Computed values

| Crystal | Symmetry | Functional | Remark | Mixing enthalpy with respect to I4/m YSc$_{4}$N$_{5}$ and I4/m YAl$_{4}$N$_{5}$ [meV/atom] |
|---|---|---|---|---|
| YScAl3N5 | Cm | revTPSS | doubtful: it includes the strain energy of another functional's geometry | 49.75 |
| YSc$_{3}$AlN$_{5}$ | Cm | SevenNet-0 (machine-learned potential) | doubtful: the cell and its end members may not have kept one structure | 24.45 |